Calculated properties

Compound, Case, Functional, Remark, Shortest F–W interatomic distance [Å], Q_Bader of solute F [e], Expansion normal to the boundary relative to the clean boundary [Å]
F at the Σ3 [1-10] symmetric tilt grain boundary with (111) boundary plane in bcc W, "interstitial, 2.87 solute atoms/nm²", r2SCAN, the solute changed the boundary's structure, 2.05, -0.80, 0.17